Cu2 Se2 Si1 Te2 Zn1 [Fmm2] by r2SCAN+rVV10 => theoretical band-gap energy 0.33 eV
Mg2HfZr2 [I4/mmm], (001) surface by DFT-r2SCAN => surface energy per unit area 0.84 J m-2
Ti1 Zr1 [Pmma], (100)-oriented surface, slab: large by DFT-r2SCAN => meta-GGA (r2SCAN) adsorption energy for *F -3.031 eV
Mo8 O32 W1 Zr7 [I4̄2m] by r2SCAN+U => density 6.94 g/cm3, energy relative to competing phases 49 meV per atom
La1 Sn5 [Immm] by r2SCAN+rVV10 => density 7.26 g/cm3, energy relative to competing phases 22 meV per atom, cohesion energy 3.98 eV/atom, D(EF) 0.48 per eV per atom
Bi1 Li1 Na1 [Pmmn], (100)-oriented surface by r2SCAN+rVV10 => surface energy per unit area 0.43 J m-2
Rb3CuSe2 [R-3c] by r2SCAN+rVV10 => incompressibility 19 GPa
BeCdSi2Sb4 [I-4] by DFT-HSE06 => theoretical band-gap energy 1.02 eV
Se4 Ta1 [C2/c] by r2SCAN+rVV10 => total magnetic moment per atom 0.00 μB/atom
Mg2HgTe3 [Cc] by G0W0@r2SCAN (with r2SCAN's spin-orbit coupling added) => theoretical smallest direct gap from G0W0 with spin-orbit coupling 2.27 eV, theoretical offset of the smallest direct gap above the band gap in G0W0 with SOC 0.00 eV
Ca2 Mg1 Sr2 [I4/mmm] by r2SCAN+rVV10 => ΔEf -0.01 eV/atom
Mg4 O9 Sb2 [P3̄c1] by r2SCAN+rVV10 => ΔEf -2.44 eV/atom
As2 Co2 Pr1 [I4/mmm] by DFT-r2SCAN => average volume per atom 16.8 Å³/atom
Bi4 Se2 Te1 [R3̄m] by r2SCAN+D4 => average volume per atom 32.2 Å³/atom
Cu3 Fe2 Mg1 O8 [R3̄m] by r2SCAN+U+rVV10 => modulus of rigidity (G) 61 GPa, modulus of elasticity in tension 165 GPa
CoTi2O5 [Cmcm], (023) surface by the study of adsorption in HSE06 (starting from r2SCAN's structures) => adsorption energy E_ads of H₂O calculated with the HSE06 hybrid functional -0.58 eV, adsorption energy E_ads of NH₃ calculated with the HSE06 hybrid functional -0.84 eV, adsorption energy of H₂O relative to that of NH₃ at the HSE06 level 0.26 eV